- gas-phase reaction AlH2I → AlH2 + I: a collision-limit estimate on r2SCAN-D4//PBE0-D3(BJ) (remark: not checked against measurements) log₁₀ of the upper-bound high-pressure-limit rate coefficient in s⁻¹ at 200 °C -21.6, log₁₀ of the upper-bound high-pressure-limit rate coefficient in s⁻¹ at 300 °C -15.0, log₁₀ of the upper-bound high-pressure-limit rate coefficient in s⁻¹ at 400 °C -10.4
- gaseous AlCl2(OPh), name: dichloro(phenoxo)aluminium: binary-encounter-Bethe (BEB) theory on Hartree-Fock orbitals with an ωB97M-V threshold (remark: not checked against measurements) σ_ion (total, electron impact, 70 eV) 21.4 Å², σ_ion (total, electron impact, 100 eV) 20.9 Å², σ_ion (total, electron impact, 200 eV) 16.6 Å², σ_ion (total, electron impact, 500 eV) 9.74 Å², σ_ion (total, electron impact, 1000 eV) 5.90 Å²
- α-cristobalite SiO2(101) with 4.9 single silanols per nm², band of the O-H stretch of weakly hydrogen-bonded OH bonded to Ga and Si (one mode per cell) at the reacting site after the step O-H* + GaMe3 → O-GaMe2* + CH4, 1.6 nm² cell: rev-vdW-DF2 (remark: not checked against measurements; the product may have lower forms) IR band intensity per simulation cell (electric field along the surface normal) 0.1 km/mol
- the gas-phase reaction FeCp2 → FeCp + Cp: CCSD(T)//PBE0-D3(BJ) (remark: not checked against measurements; a ground state's spin is unsure; a large T1 diagnostic) DH_298 (bond dissociation enthalpy) 484.0 kJ mol⁻¹
- the reaction Ti(NH3)Br2* → Ti(NH2)Br2* + H* on N/Ti-terminated TiN(100): r2SCAN+rVV10//rev-vdW-DF2 (remark: this method puts whole depositions too far uphill) reaction energy for separately adsorbed reactants and products -0.54 eV
- adsorbate-free W(110), reaction OMe* + H* → MeOH (ligand's removal by adsorbed hydrogen; following MeOH → OMe* + H*), 1.13 nm² cell: rev-vdW-DF2//r2SCAN+rVV10 (remark: not checked against measurements) ΔE_rxn (separated products) 2.35 eV, E_rxn, adsorbed final state, no desorption 1.59 eV, ΔE_des of the gaseous product 0.76 eV
- the gas-phase reaction GaH2(NEtMe) → GaH(NEtMe) + H: a collision-limit estimate on ωB97M-V//PBE0-D3(BJ) (remark: not checked against measurements) log₁₀ of the upper-bound high-pressure-limit rate coefficient in s⁻¹ at 200 °C -21.4, log₁₀ of the upper-bound high-pressure-limit rate coefficient in s⁻¹ at 300 °C -14.8, log₁₀ of the upper-bound high-pressure-limit rate coefficient in s⁻¹ at 400 °C -10.1
- a free-standing (110) film of 4 cation layers cut from rutile (P42/mnm) TiO2, 2×1 cell, with 1 H2O taken up on each face per 38 Å² cell: r2SCAN+rVV10 (remark: not checked against measurements) effective coordination number (ECN) in cation layer 1 from the surface, top and bottom averaged 5.3, effective coordination number (ECN) in cation layer 2 from the surface, top and bottom averaged 5.6
- amorphous In-Zn oxide (In:Zn = 1:2), O atom (bonded to 2 In and 1 Zn; 3.61 Å from the defect) at an O vacancy holding one H (charge -1; as H on metal; the missing O was bonded to 4 In; nearest metals In at 1.9 Å, In at 2.2 Å, In at 2.3 Å, In at 2.7 Å and Zn at 2.9 Å): LAK on r2SCAN geometries (remark: such values missed their lab check; a learned potential made the glass; it may ionize in a larger cell; metals trap two of the electrons, and in HSE06 such forms are almost never as stable as charge +1; the sign means little, as η is near 1) ¹⁷O quadrupolar coupling constant C_Q 4.27 MHz
- cation-codoped polar orthorhombic Hf₀.₅Zr₀.₅O₂ containing Sc (12.5% of cation sites) and Ta (12.5% of cation sites), stress-free, one quasi-random Hf12Zr12Sc4Ta4O64 cell, uniform polarization reversal with the polar and spacer layers swapping roles: DFT-LDA (remark: the same calculation in r2SCAN+rVV10 missed its lab check; another path to the same state is lower; real films switch at far lower fields) ideal coercive field from the steepest point of the switching energy profile, forward 19.0 MV/cm, E_c,int from the path's maximum slope, backward direction 18.0 MV/cm
- S adsorbed on clean Ru(0001), coverage 4.0 nm⁻², reaction 1/2 S2(g) → S(surface), 0.76 nm² cell: rev-vdW-DF2//r2SCAN+rVV10 (remark: r2SCAN+rVV10 missed its lab check) ΔE_r averaged over coverage from 0 to this value -3.45 eV, coverage-averaged reaction energy, 1.3 nm⁻² → this coverage -3.44 eV
- single-layer MoS₂, one impact of a neutral 75 eV Ar atom, incident along the normal, aimed at a point 0.1 Å from the middle of the widest gap between the top atoms, on a line that passes 1.73 Å from S at the top and 1.87 Å from S at the top, slab at 0 K, at the moment of the greatest force on the projectile: r2SCAN meta-GGA (remark: not checked against measurements; one trajectory, not a mean) P.E. w.r.t. the resting slab and a non-interacting projectile 13.06 eV
- amorphous In-Ga-Zn oxide (In:Ga:Zn = 5:1:6), Zn atom (bonded to 4 O; 3.16 Å from the defect) at interstitial H (charge -1; as H on metal; nearest metals Zn at 1.7 Å, Zn at 1.8 Å, Zn at 2.7 Å, Zn at 3.1 Å and Zn at 3.2 Å): LAK on r2SCAN geometries (remark: such values missed their lab check; a learned potential made the glass; usually not the lowest form at this charge) ⁶⁷Zn quadrupole coupling constant (C_Q) 24.3 MHz
- MeOH adsorbed on hydroxylated monoclinic HfO2(-111), with 2.3 terminal OH and 2.3 bridging OH per nm², coverage 0.76 per nm², intact: ωB97M-V//r2SCAN+rVV10 (remark: not checked against measurements) binding energy to the surface (negative if bound) -1.46 eV
- GaAs (space group F-43m), slip by 1/2[1-10] on (111), in the shuffle set, with 10×10²⁰ free holes per cm³: HSE06 on r2SCAN geometries (remark: not checked against measurements; the cell has little or no gap) unstable stacking energy, atoms relaxed only perpendicular to the fault plane 1293 mJ/m²
- molecular O₂ at an interstitial site in a-InGaZnO₄ generated with a cooling rate of 3 K/ps, at a site beside a void where it rests at charge 0 as a triplet O2 molecule, with O bonded to no metal, and O bonded to no metal, Fermi level at the conduction band minimum, against O2 gas: r2SCAN meta-GGA (remark: a learned potential made the glass; not checked against measurements, and a related check on crystals missed; without dispersion; one site in one model) E_form, charge state 0 0.79 eV, E_form, charge state -1 0.52 eV, E_form, charge state -2 0.00 eV
- an isolated pair of neutral C and Hg atoms, lowest electronic state found, relative to the separate atoms: scalar-relativistic Hartree-Fock (remark: not checked against measurements) interaction potential at an internuclear distance of 1.8 Å 1.341 eV, interaction potential at an internuclear distance of 2 Å 0.332 eV
- gas-phase DEA channel Cu(O₂CH)₂ + e⁻ → Cu(O₂CH) + O₂CH⁻: PBE0-D3(BJ)//ωB97X-D3(BJ) (remark: not checked against measurements) thermochemical onset at 0 K 0.22 eV
- the reaction Ir(CH2CHCH2)(CO)3(g) + Al(C2H5)3(g) → IrAl(s) + 5/6 CH3CHCH2(g) + 13/4 C2H4(g) + 3 CO(g) + H2(g): rev-vdW-DF2 (remark: this method missed its lab check, putting depositions too far uphill) reaction energy without zero-point or thermal corrections 2.30 eV, free energy change of the reaction at 200 °C, 1 bar of each gas -2.11 eV, free energy change of the reaction at 300 °C, 1 bar of each gas -2.93 eV, free energy change of the reaction at 400 °C, 1 bar of each gas -3.73 eV
- reaction Al(CH3)* → Al* + CH3* on Al-terminated Al3Ti(110): harmonic transition-state theory on RPBE//rev-vdW-DF2 log10 of the forward rate constant in s⁻¹ at 200 °C -0.8, log10 of the forward rate constant in s⁻¹ at 300 °C 1.5, log10 of the forward rate constant in s⁻¹ at 400 °C 3.0, lg(k_rev/s⁻¹) at 300 °C, site-normalised, unit coverages 6.2
- gas-phase electron–GeClBr₃ collision process yielding the GeClBr₂⁺ fragment ion, a neutral Br atom and 2 free electrons: ωB97M-V//ωB97X-D3(BJ) (remark: not checked against measurements) thermochemical onset at 0 K 11.25 eV
- amorphous gallium zinc oxide with an atomic Ga:Zn ratio of 1:2, O atom (neighbours Ga at 1.85 Å (which has 3 O), Ga at 1.88 Å (4 O), Zn at 2.01 Å (4 O); 2.07 Å from the defect) at an O vacancy (charge +1; the missing O was bonded to 1 Ga and 3 Zn; nearest metals Ga at 1.6 Å, Zn at 2.3 Å, Zn at 2.4 Å, Zn at 2.5 Å and Ga at 3.5 Å): r2SCAN meta-GGA (remark: a learned potential made the glass; this form is never the stable one in HSE06) l = 0 component of the spin population in the atom's PAW augmentation sphere 0.003 electrons, p contribution to the atom's net spin in its projector augmented-wave (PAW) sphere 0.044 electrons
- gas-phase dissociation SbEtCl2⁻ → SbCl2 + C2H5⁻: ωB97M-V//ωB97X-D3(BJ) (remark: not checked against measurements) energy of dissociation at 0 K 4.24 eV
- the reaction AlCl3* + RhCl3* → AlCl4* + RhCl2* on Al/Rh-terminated RhAl(110): rev-vdW-DF2 (remark: this method puts whole depositions too far uphill) reaction energy for separately adsorbed reactants and products -0.51 eV